First-principles data

Rb5NaSe3 in Imm2 / r2SCAN+rVV10 / average volume per atom 39.7 A^3/atom
potassium lanthanum fluoride (KLaF₄) in P3, non-spin-polarized / GGA-PBE / density 4.37 g/cm3 / crystal binding energy relative to isolated atoms 5.33 eV per atom